{"compound": "monoclinic zirconia", "system": "missing O atom (v_O), O sublattice position coordinated by 4 Zr atoms, mean separation 2.21 Å, total spin magnetization 0 μB (charge state 0), 1 μB (charge state -1)", "method": "DD-r2SCAN", "remark": "such values missed their lab check", "vertical optical transition energy for electron ionization at q = -1 [eV]": 1.36}
{"compound": "CrB-type VB", "space_group": "Cmcm", "method": "DFT-PBEsol", "remark": "not checked against measurements", "product of bulk resistivity and electron mean free path for current along a, with constant mean free path [×10⁻¹⁶ Ω m²]": 17.0, "(ρ₀λ)_b, constant mean free path [×10⁻¹⁶ Ω m²]": 11.3, "ρ₀λ product along c (constant mean free path approximation) [×10⁻¹⁶ Ω m²]": 11.3, "product of bulk resistivity and electron mean free path, averaged over current directions, with constant mean free path [×10⁻¹⁶ Ω m²]": 12.7}
{"compound": "nickel monosilicide", "space_group": "Pnma, #62", "system": "random distribution of C on the Si sublattice, 6.2 defects per 100 lattice sites, i.e. 12% of the Si sublattice", "method": "DFT-PBEsol", "root mean square deviation (RMSD) of atomic positions from the lattice sites [Å]": 0.20, "largest principal strain against the perfect crystal at equal volume (in any cell, uncertain by up to 2 points) [%]": 1.9}
{"compound": "silicon", "system": "substitutional Zn impurity (Zn_Si), q = -2, defect density 1×10²⁰ cm⁻³, without phonon-carrier scattering", "method": "HSE06 (partly with r2SCAN force constants) + T-matrix and Boltzmann transport", "remark": "the same calculation in r2SCAN missed its lab check on dopants that give free carriers", "average inverse phonon lifetime due to defects at 1 THz [ns⁻¹]": 0.11, "average inverse phonon lifetime due to defects at 1.5 THz [ns⁻¹]": 0.71, "average inverse phonon lifetime due to defects at 2 THz [ns⁻¹]": 3.9, "average inverse phonon lifetime due to defects at 3 THz [ns⁻¹]": 270, "average inverse phonon lifetime due to defects at 4 THz [ns⁻¹]": 120, "average inverse phonon lifetime due to defects at 6 THz [ns⁻¹]": 95}
{"compound": "the reaction Ti(N(CH3)2)2(NH)Cl* → Ti(N(CH3)2)2Cl* + NH* on N/Ti-terminated TiN(100)", "method": "harmonic transition-state theory on optB88-vdW//rev-vdW-DF2", "remark": "the same calculation in rev-vdW-DF2 missed its lab check on barriers", "log₁₀ of the forward rate constant kf (s⁻¹) at 200 °C": -14.5, "log₁₀ of the forward rate constant kf (s⁻¹) at 300 °C": -9.6, "log₁₀ of the forward rate constant kf (s⁻¹) at 400 °C": -6.1, "log10 of the site-normalized backward rate constant in s⁻¹ at unit coverages, 300 °C": 7.0}
{"compound": "single Lu vacancy at the mixed Lu/Si-terminated LuSi(001) surface (CrB type)", "system": "without surface reconstruction", "method": "r2SCAN + transition-state theory with r2SCAN vibrations", "remark": "this method missed its lab check on pure metals' adatoms; a lower path may exist; this ideal face wouldn't be stable in equilibrium", "log₁₀(D⊥ / cm² s⁻¹) of the defect at 300 °C, perpendicular to [100]": -27.3, "lg(δD) for surface mass transport, δD in cm³/s, T = 100 °C, across [100], stoichiometric crystal": -63.0, "lg(δD) for surface mass transport, δD in cm³/s, T = 300 °C, across [100], stoichiometric crystal": -44.1, "lg(δD) for surface mass transport, δD in cm³/s, T = 400 °C, across [100], stoichiometric crystal": -38.9}
{"compound": "wurtzite AlN:Zn (18.8% of cation sites) with compensating N vacancies (6.25% of N sites)", "system": "cell and ions relaxed to zero stress, one Al39Zn9N45 SQS cell, single ferroelectric domain", "method": "r2SCAN+rVV10", "frozen-ion piezoelectric constant e33 [C/m²]": -0.38, "e33^int [C/m²]": 1.79, "clamped-ion elastic constant C33 [GPa]": 412}
{"compound": "gas-phase reaction TiF4(CO) → TiF4 + CO", "method": "CCSD(T)//PBE0-D3(BJ)", "remark": "not checked against measurements", "bond-breaking enthalpy at 298 K [kJ/mol]": 12.4}
{"compound": "pair of neutral Hf and Bi atoms in vacuum", "system": "state: lowest found, energy reference: free atoms", "method": "scalar-relativistic CCSD(T)", "remark": "not checked against measurements; lacks spin-orbit coupling, which matters here", "E_int at R = 1.2 Å [eV]": 148.6, "E_int at R = 1.3 Å [eV]": 99.21, "E_int at R = 1.4 Å [eV]": 66.69, "E_int at R = 1.5 Å [eV]": 44.51, "E_int at R = 1.6 Å [eV]": 29.71, "E_int at R = 1.8 Å [eV]": 12.37}
{"compound": "aluminum nitride", "system": "As at the N position (As_N), charge +1, spin 1/2, about C3v symmetry, nucleus: N with 4 Al at 1.85 to 1.90 Å, 3.1 Å from the atom with the most spin, mean of 3 alike", "method": "DD-PBE0 on HSE06 geometries", "isotropic ¹⁴N hfcc [MHz]": 8.28, "nitrogen-14 anisotropic hyperfine parameter (A∥ − a)/2 [MHz]": 3.61, "e²Qq/h (¹⁴N) [MHz]": 0.26, "Voronoi spin population of the atom [electrons]": 0.067}
{"compound": "argutite (germanium dioxide)", "system": "Zn at the Ge position (Zn_Ge), energetically preferred configuration in each charge state", "method": "DFT-HSE06", "remark": "the supercell may bias an open shell's anisotropy; not checked against measurements", "change in defect formation energy at -1.5% volumetric strain under hydrostatic deformation, charge state 0 [meV]": 199, "change in defect formation energy at +1.5% volumetric strain under hydrostatic deformation, charge state 0 [meV]": -197, "strain-induced shift in formation energy under -2% in-plane biaxial strain on (001), charge state q = 0 [meV]": 349, "strain-induced shift in formation energy under +2% in-plane biaxial strain on (001), charge state q = 0 [meV]": -309, "ΔE^f (q = 0, σ ∥ [100], ε = -1%) [meV]": 42, "ΔE^f (q = 0, σ ∥ [100], ε = +1%) [meV]": -49}
{"compound": "germanium", "system": "substitutional Cu impurity (Cu_Ge), -3 charge state, 1 × 10²⁰ defects per cm³, at 300 K within the relaxation time approximation, excluding scattering by free carriers", "method": "PBEsol (partly with r2SCAN force constants) + T-matrix and Boltzmann transport", "remark": "the same calculation in r2SCAN missed its lab check on dopants that give free carriers; from a small supercell, whose images affect the defect strongly; the host's gap nearly or wholly closes in this functional; sensitive to a small gap between the defect's levels", "cut-off frequency below which phonon modes account for 50% of the lattice heat conduction [THz]": 1.0, "MFP below which phonons contribute 50% of the lattice thermal conductivity [nm]": 670}